Simulation summary

Crystal & Symmetry & Case & Theory & Remark & V/N [Å³ per atom] \\
\hline
PbCr2O5 & P21/m & - & GGA-PBEsol & not the ground state & 13 \\
NaCdI₃ & R-3 & +1% biaxial strain in the (0001) plane & PET-OMat-S (machine-learned potential) & - & 39 \\
Zr3Co3Zn2Hg & Amm2 & - & r²SCAN & doubtful & 16 \\
ScAgSn₂Se₄ & P-1 & P-1 order & PET-OMat-S (machine-learned potential) & - & 25 \\